Calculated properties

Formula, Symmetry, Method, Remark, RPBE adsorption energy of O [eV]
Li3DyPd8Sn4, P4/mmm, RPBE, −0.21 eV on another face, -0.93